Relaxed structures from a DFT study of these cases:
- C on O's site with added H near the interface of amorphous HfO2 on amorphous InGaZnO4
- C on O's site near the interface of amorphous HfO2 on amorphous InGaZnO4

They can include metastable forms and reference structures, such as a clean host or a free molecule. Learned potentials proposed many of the starting structures, and made any amorphous part.

A periodic cell (CGa20HHf40In20O159Zn20, charge +3), relaxed in HSE06:
261
Lattice="11 0 0 0 11 0 0 0 26.3517" pbc="T T T"
O 6.087 8.293 0.048
O 7.908 1.097 0.083
In 1.901 9.28 0.115
O 5.007 0.059 0.508
Ga 0.795 4.34 0.646
O 4.316 5.474 0.599
In 9.637 2.111 0.898
O 10.36 5.671 0.923
O 3.45 8.065 0.921
Zn 5.21 1.906 1.096
O 0.16 8.14 1.163
Zn 6.934 7.251 1.526
In 5.029 9.366 1.624
O 7.33 9.877 1.639
Zn 3.448 4.116 1.668
O 7.169 5.271 1.748
In 1.845 1.121 1.805
O 0.598 2.802 1.883
O 1.763 5.308 1.932
In 9.49 9.464 1.864
Zn 7.479 0.734 2.032
O 1.727 10.139 2.038
O 3.517 2.283 2.197
Ga 8.958 5.43 2.277
Ga 0.532 6.699 2.313
O 8.72 7.464 2.313
O 9.499 0.559 2.503
O 6.511 2.253 2.526
In 3.596 6.635 2.562
O 9.191 3.554 2.651
O 5.455 7.693 2.82
Zn 6.195 4.105 3.094
O 1.799 7.537 3.324
O 4.472 10.685 3.264
O 4.416 4.753 3.463
O 10.38 5.874 3.581
Ga 1.415 9.284 3.618
In 0.202 3.866 3.72
C 5.391 0.273 3.832
O 10.492 9.304 3.849
O 1.358 1.042 4.098
H 5.175 1.3 4.129
Zn 2.948 2.512 4.062
Zn 8.312 2.613 4.179
In 10.353 0.45 4.549
In 9.197 7.577 4.533
O 7.705 6.054 4.598
O 1.954 4.038 4.727
O 3.786 6.923 4.845
In 5.926 7.338 4.829
Ga 6.966 10.509 4.797
O 7.451 8.791 4.876
O 6.756 3.392 5.066
O 8.309 0.769 5.186
O 10.194 2.737 5.159
O 2.352 9.59 5.168
In 3.649 4.94 5.544
O 3.686 1.916 5.706
Ga 7.262 4.912 5.978
Ga 3.084 8.137 6.031
In 2.096 0.569 6.127
Zn 5.432 2.235 6.215
O 6.1 0.141 6.345
O 5.649 5.728 6.307
O 0.088 10.679 6.412
O 9.931 7.496 6.478
O 4.867 8.51 6.623
Ga 10.685 3.092 6.934
Zn 0.358 8.754 6.916
Ga 7.806 0.988 7.126
O 1.88 7.49 7.223
O 0.106 4.798 7.445
O 8.355 4.905 7.442
Ga 4.979 10.16 7.456
O 0.999 1.898 7.588
O 3.346 4.626 7.557
Ga 9.776 6.1 7.636
O 9.253 2.18 7.744
O 6.564 2.279 7.734
O 3.189 10.574 7.657
Zn 5.55 7.015 7.783
O 8.556 10.566 8.015
Zn 1.782 5.676 8.082
In 10.464 0.406 8.416
O 7.216 7.317 8.688
O 0.623 9.519 8.835
In 7.85 3.469 8.982
O 5.831 10.441 9.013
Zn 2.05 2.289 9.142
Ga 4.226 4.563 9.276
O 4.543 6.464 9.3
In 7.611 9.22 9.279
Ga 2.422 9.982 9.266
O 10.283 6.701 9.351
Zn 5.536 1.408 9.48
O 3.96 2.706 9.507
O 6.133 4.492 10.023
O 3.679 8.909 10.025
O 2.416 5.429 10.097
Ga 10.917 8.363 10.13
O 2.155 0.484 10.219
O 7.217 1.955 10.308
O 10.13 0.895 10.375
O 9.072 3.973 10.613
In 6.363 6.614 10.566
Ga 3.188 7.15 10.593
O 9.289 9.042 10.624
Ga 9.654 5.707 10.805
O 1.387 2.767 10.925
O 1.427 7.921 11.087
O 6.507 8.789 11.082
Ga 4.942 9.841 11.145
O 5.021 0.672 11.279
In 8.392 0.683 11.392
Zn 0.676 0.605 11.552
In 3.38 1.859 11.554
Ga 1.715 4.421 11.621
O 8.197 6.445 11.62
Zn 6.781 3.343 11.729
O 0.025 5.228 11.918
O 4.575 6.743 11.904
O 3.501 3.932 12.123
In 9.879 3.25 12.493
In 8.587 8.447 12.562
O 0.306 9.94 12.554
O 4.259 9.418 12.808
O 7.953 2.171 12.904
Ga 4.474 5.219 12.895
Ga 1.06 8.316 12.98
O 8.096 10.507 13.014
O 10.779 1.551 13.173
O 6.195 4.522 13.175
O 2.629 1.01 13.287
O 10.396 7.48 13.365
O 2.019 6.682 13.454
Zn 5.527 8.239 13.514
O 1.158 3.897 13.586
Zn 7.766 5.802 13.749
O 7.238 7.631 13.851
Zn 10.288 10.712 13.942
O 9.387 4.608 14.001
Hf 0.233 5.716 14.131
Zn 3.26 10.324 14.137
Hf 1.431 2.104 14.455
Hf 7.434 0.95 14.625
O 4.258 5.486 14.723
O 1.851 8.832 14.751
O 5.662 2.23 15.069
Hf 2.996 7.106 15.269
O 4.72 8.178 15.343
Hf 5.677 4.209 15.386
O 8.974 10.868 15.383
O 0.668 0.29 15.508
O 8.448 2.341 15.715
O 7.34 5.189 15.716
O 6.1 10.804 15.732
O 2.878 2.588 15.84
O 1.645 5.641 15.826
O 0.11 2.768 15.938
O 10.202 5.985 15.924
O 3.344 10.719 16.044
Hf 9.186 4.246 16.203
Hf 4.525 1.227 16.505
Hf 10.009 1.13 16.566
Hf 1.305 9.7 16.692
Hf 5.857 9.01 16.771
O 7.516 7.981 16.951
O 2.405 7.819 17.143
O 10.81 8.223 17.146
O 5.386 4.254 17.327
Hf 0.594 6.37 17.436
Hf 1.755 3.305 17.469
O 10.873 4.298 17.669
O 10.469 10.561 17.818
O 5.09 7.37 17.918
O 5.858 1.434 18.041
O 8.305 4.581 17.988
Hf 6.749 6.074 18.116
Hf 9.044 8.7 18.142
O 3.473 2.226 18.248
O 9.324 1.944 18.29
O 2.268 10.2 18.334
O 5.093 9.878 18.514
O 1.037 1.911 18.637
O 2.094 5.107 18.556
O 7.953 10.34 18.558
Hf 3.536 8.447 18.967
Hf 5.224 3.168 19.101
O 8.099 7.142 19.215
Hf 9.796 3.744 19.306
O 10.572 6.098 19.337
Hf 9.669 0.384 19.617
Hf 2.541 0.788 19.635
Hf 6.313 0.202 19.715
O 5.838 5.225 19.695
O 1.674 7.722 19.704
O 9.964 8.86 20.011
O 6.815 2.503 20.196
O 4.546 1.201 20.382
Hf 1.343 5.716 20.354
O 0.51 0.104 20.6
O 8.658 4.759 20.606
O 2.967 9.858 20.595
O 9.721 2.141 20.72
O 4.125 3.762 20.726
O 0.426 3.972 20.712
O 4.285 7.552 20.674
O 8.1 0.144 20.901
Hf 9.219 6.704 20.916
Hf 0.811 9.07 21.026
O 2.264 1.906 21.381
O 5.978 9.893 21.416
Hf 4.628 5.613 21.474
Hf 7.436 3.604 21.732
Hf 0.37 2.198 21.834
O 0.141 6.985 21.777
O 7.848 7.812 21.899
O 2.529 5.893 21.971
Hf 4.191 9.171 22.142
Hf 4.109 2.247 22.248
O 6.419 5.283 22.308
Hf 7.913 9.766 22.366
O 2.082 8.633 22.629
O 10.03 9.545 22.619
O 4.008 0.091 22.909
O 6.123 2.415 22.913
O 8.849 5.678 22.933
O 4.122 4.226 23.106
O 8.685 2.882 23.163
O 5.005 7.582 23.319
Hf 1.51 6.902 23.411
O 0.566 0.8 23.475
O 0.383 3.384 23.483
Hf 7.165 6.777 23.634
O 8.479 0.147 24.049
O 7.292 8.827 24.124
Hf 9.661 4.393 24.249
O 3.246 2.138 24.257
Hf 10.375 10.421 24.391
Hf 7.322 1.976 24.529
O 6.07 0.31 24.644
O 0.035 6.033 24.616
O 2.897 6.219 24.749
Hf 4.057 0.252 24.906
O 5.761 5.767 24.933
O 0.545 8.66 24.926
Hf 1.171 2.065 24.974
Hf 3.991 4.246 25.042
O 3.61 9.266 25
O 8.391 6.528 25.34
Hf 4.445 7.338 25.399
O 8.15 3.662 25.466
O 5.488 3.001 25.817
Hf 7.245 10.043 25.762
O 10.68 3.371 25.869
Hf 10.112 7.309 25.869
O 10.81 0.799 25.969
O 9.233 9.327 26.026
O 2.312 0.521 26.099
O 2.264 3.646 26.058
Zn 6.715 4.688 26.283

A periodic cell (CGa20HHf40In20O159Zn20, charge +3), relaxed in HSE06:
261
Lattice="11 0 0 0 11 0 0 0 26.3517" pbc="T T T"
O 6.069 8.254 0.031
O 7.941 1.093 0.051
In 1.877 9.361 0.137
O 5.212 10.942 0.334
Ga 0.76 4.286 0.646
O 4.24 5.747 0.706
In 9.717 1.995 0.927
O 10.318 5.593 0.869
O 3.42 8.216 0.992
Zn 5.055 1.74 1.104
O 0.141 8.051 1.151
Zn 3.501 4.149 1.436
Zn 6.928 7.25 1.521
O 7.383 9.76 1.59
O 7.146 5.23 1.734
In 5.062 9.413 1.715
In 9.522 9.38 1.839
Zn 7.574 0.624 1.947
O 0.575 2.766 1.892
In 1.899 1.109 2.033
O 1.718 5.24 1.955
O 1.473 10.154 2.057
O 3.481 2.397 2.179
Ga 8.962 5.317 2.219
Ga 0.49 6.625 2.316
O 8.717 7.382 2.319
O 9.501 0.464 2.492
O 9.056 3.424 2.591
In 3.557 6.661 2.58
O 6.171 1.567 2.746
O 5.457 7.662 2.843
O 4.531 10.876 3.06
Zn 6.259 4.529 3.324
O 1.738 7.48 3.343
C 5.545 0.598 3.621
O 4.383 4.727 3.566
O 10.33 5.756 3.552
Ga 1.357 9.223 3.623
In 0.299 3.808 3.741
O 10.438 9.225 3.877
Zn 3.324 2.897 4.027
O 1.212 1.102 4.13
Zn 8.385 2.664 4.297
H 5.081 1.194 4.404
In 9.112 7.548 4.508
In 10.293 0.348 4.561
O 7.564 6.054 4.59
Ga 6.876 10.597 4.746
O 1.979 4.097 4.814
O 3.751 7.012 4.871
In 5.867 7.454 4.887
O 7.414 8.86 4.89
O 6.75 3.452 5.017
O 2.311 9.639 5.13
O 8.317 0.807 5.213
O 10.171 2.871 5.198
O 3.674 2.019 5.684
In 3.572 5.09 5.684
In 2.082 0.669 6.049
Ga 7.197 4.944 6.037
Ga 3.044 8.237 6.063
Zn 5.416 2.238 6.24
O 6.112 0.173 6.38
O 5.596 5.778 6.365
O 9.885 7.494 6.45
O 0.073 10.69 6.432
O 4.835 8.557 6.664
Zn 0.3 8.772 6.918
Ga 10.686 3.15 6.961
Ga 7.808 1.005 7.131
O 1.847 7.529 7.23
O 0.081 4.843 7.53
O 8.327 4.943 7.458
Ga 4.963 10.223 7.467
O 1.002 1.94 7.577
O 3.159 10.616 7.604
O 6.582 2.339 7.712
O 3.285 4.677 7.66
Ga 9.746 6.142 7.658
O 9.259 2.213 7.76
Zn 5.524 7.08 7.835
O 8.552 10.607 8.059
Zn 1.73 5.74 8.187
In 10.473 0.448 8.417
O 7.217 7.35 8.699
O 0.607 9.549 8.845
In 7.865 3.489 8.993
O 5.796 10.478 9.041
Zn 2.058 2.33 9.13
Ga 2.41 10.023 9.229
Ga 4.217 4.601 9.339
In 7.597 9.255 9.296
O 4.547 6.5 9.356
O 10.273 6.758 9.368
Zn 5.54 1.448 9.498
O 3.972 2.734 9.515
O 3.658 8.948 10.01
O 6.135 4.517 10.058
O 2.164 0.518 10.199
O 2.415 5.483 10.159
Ga 10.908 8.423 10.162
O 7.231 1.968 10.299
O 10.15 0.937 10.381
O 9.071 4.012 10.62
In 6.375 6.639 10.588
Ga 3.188 7.203 10.638
O 9.273 9.093 10.65
Ga 9.66 5.743 10.817
O 1.404 2.804 10.922
O 1.417 7.951 11.108
O 6.486 8.812 11.084
Ga 4.931 9.886 11.124
O 5.033 0.713 11.305
In 8.41 0.696 11.384
Zn 0.696 0.634 11.553
In 3.38 1.886 11.551
O 8.207 6.482 11.637
Zn 6.786 3.359 11.733
Ga 1.719 4.447 11.657
O 0.018 5.247 11.936
O 4.585 6.779 11.947
O 3.522 3.954 12.123
In 9.872 3.27 12.493
O 0.3 9.957 12.541
In 8.588 8.476 12.588
O 4.236 9.441 12.781
O 7.96 2.189 12.895
Ga 4.491 5.234 12.909
Ga 1.06 8.337 12.993
O 8.069 10.53 13.007
O 10.785 1.576 13.173
O 6.212 4.541 13.19
O 2.613 1.022 13.272
O 10.396 7.506 13.392
O 2.019 6.69 13.452
Zn 5.507 8.246 13.47
O 1.174 3.919 13.589
Zn 7.77 5.832 13.779
O 7.225 7.658 13.86
Zn 10.312 10.736 13.94
O 9.385 4.624 14.012
Hf 0.23 5.733 14.141
Zn 3.267 10.344 14.127
Hf 1.44 2.122 14.456
Hf 7.437 0.946 14.611
O 4.261 5.479 14.737
O 1.858 8.841 14.746
O 5.667 2.222 15.061
Hf 3.004 7.107 15.261
O 4.722 8.185 15.314
Hf 5.688 4.2 15.38
O 8.984 10.862 15.364
O 0.682 0.296 15.498
O 8.454 2.337 15.703
O 7.34 5.202 15.742
O 6.116 10.8 15.731
O 2.889 2.59 15.841
O 1.65 5.645 15.819
O 0.11 2.767 15.933
O 10.207 5.98 15.942
O 3.358 10.729 16.033
Hf 9.202 4.234 16.206
Hf 4.549 1.221 16.513
Hf 10.014 1.121 16.552
Hf 5.873 8.99 16.742
Hf 1.316 9.702 16.683
O 7.531 7.956 16.926
O 2.42 7.815 17.134
O 10.832 8.216 17.13
O 5.399 4.225 17.318
Hf 0.614 6.365 17.438
Hf 1.781 3.291 17.48
O 10.893 4.277 17.679
O 10.494 10.547 17.794
O 5.105 7.355 17.888
O 8.316 4.546 17.985
O 5.906 1.418 18.05
Hf 6.764 6.055 18.073
Hf 9.059 8.676 18.116
O 3.505 2.191 18.243
O 9.325 1.909 18.279
O 2.292 10.187 18.322
O 5.115 9.858 18.493
O 7.969 10.31 18.531
O 1.062 1.893 18.636
O 2.111 5.095 18.556
Hf 3.545 8.436 18.954
Hf 5.277 3.151 19.103
O 8.108 7.127 19.194
Hf 9.807 3.692 19.297
O 10.586 6.106 19.318
Hf 9.7 0.344 19.607
Hf 2.566 0.765 19.632
Hf 6.336 0.151 19.693
O 5.837 5.225 19.66
O 1.686 7.705 19.692
O 9.965 8.858 19.991
O 6.853 2.57 20.245
Hf 1.338 5.697 20.349
O 4.594 1.175 20.38
O 0.549 0.068 20.582
O 8.683 4.749 20.569
O 3 9.838 20.579
O 9.79 2.088 20.687
O 4.115 3.728 20.673
O 0.428 3.957 20.721
O 4.299 7.534 20.662
O 8.117 0.114 20.881
Hf 9.222 6.679 20.883
Hf 0.82 9.052 21.016
O 2.291 1.877 21.385
Hf 4.608 5.579 21.401
O 6.01 9.837 21.392
Hf 7.473 3.68 21.783
O 0.132 6.948 21.769
Hf 0.397 2.182 21.853
O 7.877 7.756 21.921
O 2.533 5.888 21.957
Hf 4.216 9.134 22.138
Hf 4.148 2.206 22.223
O 6.362 5.317 22.291
Hf 7.944 9.716 22.337
O 2.088 8.613 22.61
O 10.083 9.495 22.585
O 4.045 0.064 22.881
O 8.753 5.537 22.925
O 6.178 2.466 22.954
O 4.106 4.175 23.035
O 8.817 2.799 23.079
Hf 1.507 6.893 23.402
O 5.017 7.604 23.375
O 0.622 0.764 23.484
O 0.45 3.358 23.505
Hf 7.095 6.764 23.657
O 8.556 0.101 23.99
O 7.29 8.823 24.097
Hf 9.683 4.337 24.227
O 3.284 2.108 24.251
Hf 7.482 1.863 24.406
Hf 10.427 10.358 24.371
O 6.128 0.317 24.525
O -0.001 6.011 24.565
O 2.889 6.19 24.73
Hf 4.1 0.216 24.881
Hf 3.949 4.291 24.946
O 0.572 8.618 24.931
Hf 1.225 2.008 25.003
O 5.673 5.71 24.957
O 3.564 9.259 24.988
O 8.064 3.638 25.325
O 8.352 6.531 25.328
Hf 4.396 7.36 25.498
Hf 7.203 10.006 25.748
Hf 10.091 7.276 25.843
O 10.654 3.275 25.864
O 10.884 0.693 25.961
O 2.241 3.692 26.02
O 9.236 9.289 25.986
O 5.218 3.162 26.146
O 2.43 0.558 26.202
Zn 6.668 4.595 26.275

A periodic cell (CGa20HHf40In20O159Zn20, charge +4, net moment 1 μB), relaxed in HSE06:
261
Lattice="11 0 0 0 11 0 0 0 26.3517" pbc="T T T"
O 7.877 1.003 0.086
In 1.826 9.332 0.15
O 5.116 10.902 0.396
Ga 0.816 4.255 0.692
O 4.155 5.747 0.678
In 9.623 2.035 0.88
O 10.346 5.564 0.857
O 3.37 8.188 1.024
Zn 5.04 1.691 1.057
O 0.151 8.034 1.125
Zn 3.665 4.054 1.407
Zn 6.998 7.224 1.381
O 7.358 9.676 1.585
O 7.151 5.232 1.701
In 5.067 9.304 1.679
In 9.534 9.365 1.831
O 0.516 2.769 1.925
Zn 7.578 0.531 1.966
In 1.808 1.124 1.992
O 1.711 5.195 2.042
O 1.472 10.151 2.071
O 3.492 2.291 2.203
Ga 8.966 5.272 2.182
Ga 0.47 6.602 2.301
O 8.756 7.36 2.305
O 9.485 0.451 2.487
O 8.959 3.382 2.541
In 3.517 6.608 2.568
O 6.11 1.402 2.79
O 5.473 7.561 2.788
Zn 6.287 4.637 3.337
O 4.711 10.602 3.295
O 1.698 7.452 3.358
O 4.391 4.692 3.535
O 10.312 5.707 3.542
Ga 1.344 9.199 3.622
C 5.504 0.559 3.657
In 0.371 3.829 3.765
O 10.428 9.223 3.872
Zn 3.351 2.894 4.025
O 1.219 1.126 4.126
Zn 8.407 2.711 4.303
In 10.311 0.355 4.538
H 5.119 1.071 4.541
In 9.139 7.5 4.476
O 7.553 6.039 4.572
O 3.746 7.018 4.847
In 5.854 7.445 4.838
O 7.422 8.828 4.845
O 2.022 4.047 4.89
Ga 6.989 10.556 4.926
O 6.751 3.459 5.02
O 2.306 9.641 5.115
O 8.335 0.831 5.228
O 10.183 2.901 5.186
O 3.755 1.916 5.618
In 3.58 5.119 5.698
In 2.083 0.666 6.042
Ga 7.201 4.951 6.045
Ga 3.052 8.25 6.051
Zn 5.406 2.328 6.299
O 5.598 5.795 6.35
O 6.127 0.186 6.419
O 9.891 7.492 6.424
O 0.072 10.696 6.415
O 4.849 8.574 6.637
Zn 0.308 8.773 6.901
Ga 10.71 3.162 6.954
Ga 7.83 1.069 7.18
O 1.858 7.525 7.208
O 0.097 4.856 7.519
O 8.333 4.964 7.462
Ga 4.952 10.223 7.488
O 1.022 1.946 7.563
O 3.152 10.613 7.596
O 6.596 2.389 7.725
O 3.304 4.67 7.665
Ga 9.762 6.154 7.652
O 9.279 2.242 7.766
Zn 5.532 7.1 7.825
O 8.556 10.626 8.043
Zn 1.745 5.744 8.194
In 10.49 0.451 8.409
O 7.223 7.38 8.684
O 0.612 9.552 8.824
In 7.884 3.529 9.019
O 5.798 10.504 9.049
Zn 2.069 2.336 9.131
Ga 2.406 10.028 9.23
O 4.566 6.506 9.349
In 7.609 9.279 9.301
Ga 4.227 4.613 9.355
O 10.29 6.77 9.358
Zn 5.555 1.473 9.524
O 3.988 2.744 9.508
O 3.676 8.955 9.976
O 6.153 4.529 10.077
O 2.174 0.527 10.196
O 2.424 5.503 10.156
Ga 10.916 8.436 10.155
O 7.263 1.976 10.293
O 10.174 0.944 10.368
O 9.095 4.027 10.634
In 6.395 6.661 10.581
Ga 3.2 7.222 10.633
O 9.284 9.113 10.644
Ga 9.678 5.762 10.817
O 1.426 2.822 10.918
O 1.43 7.981 11.1
O 6.491 8.835 11.079
Ga 4.935 9.913 11.102
O 5.048 0.739 11.316
In 8.446 0.716 11.393
Zn 0.709 0.649 11.558
In 3.389 1.903 11.556
O 8.226 6.509 11.62
Zn 6.806 3.373 11.743
Ga 1.728 4.465 11.663
O 0.028 5.27 11.944
O 4.599 6.792 11.939
O 3.542 3.977 12.106
In 9.884 3.3 12.522
O 0.299 9.975 12.543
In 8.61 8.494 12.591
O 4.216 9.454 12.739
O 7.975 2.21 12.898
Ga 4.513 5.246 12.902
Ga 1.068 8.359 12.99
O 8.115 10.553 13.021
O 10.799 1.597 13.173
O 6.236 4.563 13.202
O 2.63 1.044 13.278
O 2.018 6.705 13.443
O 10.405 7.525 13.405
Zn 5.501 8.247 13.398
O 1.183 3.937 13.582
Zn 7.785 5.86 13.803
O 7.218 7.67 13.825
Zn 10.317 10.763 13.945
O 9.382 4.649 14.04
Hf 0.229 5.747 14.15
Zn 3.299 10.362 14.119
Hf 1.459 2.146 14.463
Hf 7.464 0.976 14.622
O 4.261 5.481 14.73
O 1.878 8.868 14.731
O 5.687 2.245 15.058
Hf 3.008 7.11 15.235
O 4.711 8.203 15.237
Hf 5.699 4.216 15.372
O 9.008 10.896 15.392
O 0.705 0.331 15.502
O 8.473 2.372 15.718
O 6.131 10.841 15.717
O 7.332 5.249 15.795
O 1.647 5.652 15.806
O 2.901 2.607 15.858
O 0.131 2.807 15.935
O 10.208 5.989 15.969
O 3.41 10.743 16.032
Hf 9.206 4.258 16.261
Hf 4.57 1.26 16.526
Hf 10.041 1.164 16.573
Hf 5.837 9.025 16.662
Hf 1.337 9.725 16.653
O 7.54 8.099 16.777
O 2.433 7.817 17.111
O 10.864 8.249 17.062
O 5.406 4.197 17.307
Hf 0.637 6.394 17.426
Hf 1.776 3.291 17.499
O 10.861 4.244 17.738
O 5.101 7.366 17.812
O 10.486 10.56 17.787
O 8.289 4.565 18.044
Hf 6.702 6.054 18.015
Hf 9.054 8.765 17.954
O 5.947 1.413 18.077
O 9.324 1.928 18.299
O 3.535 2.18 18.259
O 2.307 10.174 18.307
O 5.112 9.837 18.477
O 7.98 10.357 18.506
O 1.091 1.83 18.589
O 2.108 5.11 18.553
Hf 3.53 8.426 18.922
O 8.075 7.214 19.038
Hf 5.355 3.155 19.128
O 10.589 6.13 19.25
Hf 9.722 3.722 19.363
Hf 9.672 0.358 19.61
Hf 2.593 0.767 19.601
O 5.775 5.285 19.597
Hf 6.319 0.056 19.662
O 1.672 7.712 19.657
O 9.947 8.855 19.926
O 6.96 2.81 20.283
Hf 1.295 5.69 20.337
O 4.689 1.178 20.405
O 0.541 0.077 20.572
O 4.268 7.53 20.637
O 2.993 9.841 20.564
O 9.79 2.082 20.709
O 4.128 3.694 20.654
O 0.444 3.925 20.689
O 8.783 4.898 20.747
Hf 9.236 6.89 20.662
O 8.082 0.097 20.877
Hf 0.844 9.068 20.985
Hf 4.542 5.565 21.34
O 2.33 1.843 21.369
O 6.016 9.748 21.373
O 0.097 6.971 21.721
Hf 0.428 2.142 21.826
Hf 7.488 3.824 21.92
O 2.486 5.894 21.939
O 7.949 7.681 21.984
Hf 4.208 9.107 22.116
Hf 4.176 2.195 22.22
O 6.262 5.424 22.249
Hf 7.95 9.676 22.329
O 10.073 9.514 22.547
O 2.065 8.607 22.588
O 4.055 0.023 22.886
O 6.186 2.526 23.03
O 4.052 4.159 23.011
O 8.836 2.731 23.129
O 8.427 5.303 23.307
Hf 1.435 6.898 23.378
O 4.961 7.645 23.44
O 0.642 0.729 23.48
O 0.492 3.316 23.49
Hf 7.011 6.762 23.721
O 8.526 0.056 23.996
O 7.279 8.821 24.083
O 3.311 2.079 24.266
Hf 9.732 4.2 24.277
Hf 7.486 1.812 24.42
Hf 10.423 10.342 24.355
O 10.874 6.01 24.495
O 6.087 0.305 24.581
O 2.82 6.155 24.702
Hf 4.062 0.171 24.882
Hf 3.915 4.285 24.924
O 0.529 8.591 24.901
Hf 1.235 1.975 25
O 5.624 5.662 24.961
O 3.463 9.235 25.033
O 8.162 3.471 25.508
O 8.209 6.655 25.541
Hf 4.308 7.336 25.506
Hf 7.202 9.967 25.741
Hf 10.038 7.255 25.846
O 10.829 0.704 25.943
O 10.727 3.257 25.885
O 9.238 9.298 25.994
O 2.267 3.645 26.056
O 2.38 0.546 26.201
Zn 6.713 4.564 26.238
O 5.172 3.214 26.258
O 6.003 8.248 26.327
